DFT results

rock-salt YP (Fm-3m) was studied in DFT-LDA, where its density of states at the Fermi level equals 0.116 states/eV per atom. Within PBE+D3(BJ), HgSnN2 (P-6m2) (remark: doubtful) is found to have a density of states at the Fermi level of 0.335 states/eV per atom. NbGeC2 (P63mc) (at 6 GPa) was studied in r²SCAN (remark: doubtful), where its density of states at the Fermi level equals 0.389 states/eV per atom. ordered Hf0.6Zr0.4N (C2/m) was studied in LAK, where its density of states at the Fermi level equals 0.305 states/eV per atom. TiMoS2Se2 (P3m1) (on the lattice of WMoS2Se2) was studied in DFT-LDA, where its density of states at the Fermi level equals 0.286 states/eV per atom. SrZrSi2 (Amm2) (+1% biaxial strain in the (001) plane) was studied in r²SCAN, where its density of states at the Fermi level equals 0.477 states/eV per atom and its Fermi-surface average of v_F equals 4.245 10⁵ m/s. Cd3S2Se (P-3m1) was studied in PBEsol+SOC, where its density of states at the Fermi level equals 0.094 states/eV per atom. rock-salt titanium carbide (+3% equibiaxial strain in (111)) was studied in GGA-PBE, where its density of states at the Fermi level equals 0.162 states/eV per atom, its ΔE vs. the undeformed cell equals 28.05 meV per atom and its average in-plane normal stress (+ tensile, − compressive) equals 14.26 GPa. ZnSiPAs (R3m) was studied in r²SCAN, where its density of states at the Fermi level equals 0.208 states/eV per atom and its Fermi-surface average of v_F equals 4.415 10⁵ m/s. TlInAsBr (Fmmm) (+2% equibiaxial strain in (100)) was studied in GGA-PBE, where its density of states at the Fermi level equals 0.160 states/eV per atom and its average in-plane normal stress (+ tensile, − compressive) equals 0.579 GPa. Within GGA-PBEsol, YTaC2 (R-3m) is found to have a density of states at the Fermi level of 0.168 states/eV per atom, a Fermi-surface average of v_F of 5.666 10⁵ m/s, a Hill shear modulus of 161.9 GPa, a polycrystalline Young's modulus (Hill) of 391.7 GPa, a C11 of 433.9 GPa and a C12 of 105.4 GPa. Within SCAN, Cs2ZrF4Br2 (P4/mmm) is found to have a density of states at the Fermi level of 0.427 states/eV per atom. Within vdW-DF2, Ga2SbBi (P4mm) (pressurized to 6 GPa) (remark: doubtful: it relaxed to a cell whose proportions differ from the given one's by over 8%) is found to have a density of states at the Fermi level of 0.194 states/eV per atom and a Fermi-surface average of v_F of 5.269 10⁵ m/s. Within DFT-LDA, rock-salt VN (Fm-3m) (on the lattice of VC) is found to have a density of states at the Fermi level of 0.870 states/eV per atom and a Fermi-surface average of v_F of 4.523 10⁵ m/s. RuIrGa2 (P4/mmm) (keeping the RuNiGa2 lattice) was studied in GGA-PBEsol, where its density of states at the Fermi level equals 0.418 states/eV per atom and its Fermi-surface average of v_F equals 5.303 10⁵ m/s. Within r2SCAN+D3(BJ), TiV (Cmmm) (keeping the TiNb lattice) is found to have a density of states at the Fermi level of 1.363 states/eV per atom, a Fermi-surface average of v_F of 2.922 10⁵ m/s, a spin polarisation near the Fermi level of -49.37 % and a maximum atom-resolved spin moment of 1.482 μ_B. Within DFT-LDA, MoReS2Se2 (P-6m2) is found to have a density of states at the Fermi level of 0.733 states/eV per atom and a maximum atom-resolved spin moment of 0.000 μ_B. ordered ReSe1.5Te0.5 (P3m1) was studied in PBE+rVV10L, where its density of states at the Fermi level equals 0.770 states/eV per atom, its spin polarisation near the Fermi level equals 25.72 % and its maximum atom-resolved spin moment equals 0.476 μ_B. CuFe7C2 (P4/mmm) (-1.5% equibiaxial strain in (001)) was studied in GGA-PBE, where its density of states at the Fermi level equals 0.551 states/eV per atom, its spin polarisation near the Fermi level equals -27.30 % and its maximum atom-resolved spin moment equals 2.901 μ_B. Within WC, δ-tungsten mononitride is found to have a density of states at the Fermi level of 0.512 states/eV per atom and a Fermi-surface average of v_F of 7.034 10⁵ m/s. HgGeN2 (P-6m2) (keeping the HgSiN2 lattice) was studied in LAK (remark: doubtful), where its density of states at the Fermi level equals 0.413 states/eV per atom. YNbC2 (R-3m) was studied in GGA-PBE, where its density of states at the Fermi level equals 0.173 states/eV per atom and its Fermi-surface average of v_F equals 5.041 10⁵ m/s. CoFe (Cmm2) was studied in WC, where its density of states at the Fermi level equals 0.984 states/eV per atom, its spin polarisation near the Fermi level equals -67.26 % and its maximum atom-resolved spin moment equals 2.560 μ_B. Experiment gives Fe0.5Co0.5 (B2, Pm-3m) an ordered moment of 3 μB (for Fe, ordered alloy, approximate value, polarised neutron diffraction). Within vdW-DF-cx, Ru3Rh2Al5 (P4/mmm) (+1% equibiaxial strain in (100)) (remark: doubtful: the k-mesh, or the interpolation on it, may be too coarse) is found to have a density of states at the Fermi level of 0.565 states/eV per atom. Within r²SCAN, YInN2 (P4/mmm) (+1% equibiaxial strain in (001)) is found to have a density of states at the Fermi level of 0.008 states/eV per atom, a ΔE vs. the undeformed cell of 2.481 meV per atom and an average in-plane normal stress (+ tensile, − compressive) of 3.072 GPa. Ni2Cu2InGa (P-6m2) was studied in GGA-PBE, where its density of states at the Fermi level equals 0.498 states/eV per atom. TaNbC2 (P-6m2) (+2.25% biaxial strain in the (10-10) plane, other dimensions held) was studied in r²SCAN, where its density of states at the Fermi level equals 0.820 states/eV per atom and its Fermi-surface average of v_F equals 3.627 10⁵ m/s. Within rev-vdW-DF2, NbMoSe3S (P3m1) (+1.5% biaxial strain in the (0001) plane) is found to have a density of states at the Fermi level of 0.536 states/eV per atom, a ΔE vs. the undeformed cell of 6.080 meV per atom and an average in-plane normal stress (+ tensile, − compressive) of 2.977 GPa. Within DFT-LDA, Pd3Cd3Sb2 (Pm) (+1% biaxial strain in the (010) plane) is found to have a density of states at the Fermi level of 0.394 states/eV per atom, a ΔE vs. the undeformed cell of 1.366 meV per atom and an average in-plane normal stress (+ tensile, − compressive) of 1.022 GPa. Within PBE+D3(BJ), Ge2Sn3Si3 (R3m) is found to have a density of states at the Fermi level of 0.028 states/eV per atom. cubic perovskite SrNbO3 (Pm-3m) (-1.2% equibiaxial strain in (001)) was studied in AM05 (remark: doubtful: the k-mesh, or the interpolation on it, may be too coarse), where its density of states at the Fermi level equals 0.246 states/eV per atom. PbSiAs2 (R3m) was studied in PBE+D3(BJ), where its density of states at the Fermi level equals 0.185 states/eV per atom.